{"formula": "CdIn", "sg": "Cmmm", "case": "(010) surface, 4.7 Å film", "xc": "revPBE", "remark": "doubtful", "Fermi-level density of states [states/eV per atom]": 0.690}